According to HSE06 ΔSCF on r2SCAN+rVV10 geometries, a surface Al atom (bonded to 5 O; 1.5 Å below the adsorbate-free surface's top heavy atom) beside intact adsorbed SiHCl3 on pristine (0001) facet of α-phase Al₂O₃ (surface concentration Γ = 0.73 nm⁻²) (remark: its lab check passed, but had no case like this; at best metastable, as a reacted form is lower; a bond of the surface opens) has an Al 2p3/2 binding energy shift relative to the substrate peak of 0.24 eV.